Simulation summary

At the PBEsol level, cubic LiYPtSn (F-43m, cubic) shows a cell volume per atom of 18.4 A^3/atom.
According to r²SCAN, the (10-12) surface of AcCuGe (P63/mmc) has an electron work function of 3.24 eV.
According to r²SCAN, monoclinic Ra2PdAu (P2_1/m, monoclinic) has a cell volume per atom of 34.7 A^3/atom.
According to PBEsol, threefold N beside Nb in HfO2, 2 nm on 1.3 nm of SiO2 has an EOT of 1.75 nm.
According to r²SCAN, rhombohedral BaTa2O3(AsO4)2 (R-3c, rhombohedral) has a theoretical minimum direct band gap of 3.91 eV.
According to r²SCAN, rhombohedral ScBe3AlC3 (R3m, rhombohedral) has a heat of formation of -0.40 eV per atom.
At the r²SCAN level, orthorhombic BaSrScAlPo5 (Cmc2_1, orthorhombic) shows a magnetic moment per atom of 0.00 μ_B/atom.
At the PBE level, the Σ11(113) grain boundary in silver with co-segregated beryllium and yttrium shows an interface separation work (W_sep) of 1.63 J/m², a segregation energy of the least favorably bound solute of -0.335 eV and an excess volume per GB area ΔV/A of 0.850 Å.
According to r²SCAN+rVV10, orthorhombic La2Ru2Rh (Cmce, orthorhombic) has a magnetic moment per atom of 0.00 μ_B/atom.
According to r²SCAN, In2O3: In2O3 with 1 Al, 1 N and 2 H added, and 1 In removed, in charge state −1, structure c5e08f has an energy relative to the initial configuration of -4.45 eV.
According to r²SCAN, cubic Mn3TlC (Pm-3m, cubic) has a ρ of 8.79 g/cc, an energy above the lowest-energy combination of other phases of 79 meV per atom, an E_coh of 3.86 eV per atom and a D(EF) of 0.30 per eV per atom.
At the RPBE level, the (001) surface of Ca2SmNi2 (C2/m) (remark: on (001), nearest to Ca) shows a dissociative adsorption barrier of gas-phase N2 (RPBE) of 0.03 eV.
At the r²SCAN level, tetragonal NpPd2As2 (I4/mmm, tetragonal) shows a heat of formation of -0.76 eV per atom.
According to r²SCAN, orthorhombic ScAl6 (Cmmm, orthorhombic) has a cell volume per atom of 16.7 A^3/atom.
At the a learned potential, on a structure that the potential relaxed and DFT didn't level, tetragonal MgNi4Sb2 (P4_2/mnm, tetragonal) shows a V_MLIP (MLIP-relaxed geometry, not DFT-relaxed) of 15.34 A^3/atom, a MLFF formation energy E_form of the MLFF-optimised structure without DFT re-optimisation of -0.231 eV per atom and a MLIP energy above competing phases (MLIP-relaxed structure, no DFT relaxation) of 103 meV per atom.
At the r²SCAN+rVV10 level, the (100) surface plane of cubic VP (vanadium phosphide) (Fm-3m, cubic) shows a specific surface energy of 0.90 J/m².
At the r²SCAN+rVV10 level, rhombohedral Ca3Pb2Bi2O12 (R-3, rhombohedral) shows a magnetic moment per atom of 0.00 μ_B/atom.
At the PBE level, cubic SrNi4In (F-43m, cubic) shows a heat of formation of -0.07 eV per atom.
At the VASP (HSE06 on PBE+U geometries) level, the As impurity in Ga32In4N36 shows a transition level referenced to the VBM of 0.4546 eV, a capture barrier for holes of 0.0282 eV, a luminescence photon energy of 2.05 eV and an electron radiative capture coefficient of 5.51 10⁻¹³ cm³/s.
According to PBE, H in Al with 2500 ppm Sc at 105 °C has a trap binding energy Eb of 0.223 eV.
At the r²SCAN level, tetragonal Zr2CuSb3 (P-4m2, tetragonal) shows a magnetic moment per atom of 0.00 μ_B/atom.
At the VASP (PBE, half hole) level, the H2P-Si-Si-OH dimer structure (ε = +0.5%) shows an O 1s core-level shift of -0.10 eV and a Si 2p XPS shift of the left-hand atom of 0.23 eV.
According to r²SCAN, tetragonal LaCo2GeSi (I4mm, tetragonal) has a ρ of 7.08 g/cc, an energy above the lowest-energy combination of other phases of 1 meV per atom, an E_coh of 4.98 eV per atom and a D(EF) of 0.59 per eV per atom.
According to PBE, the (210) surface plane of cubic ThPt (Pm-3m, cubic) (remark: perhaps lowered by a distortion) has a specific surface energy of 1.00 J/m².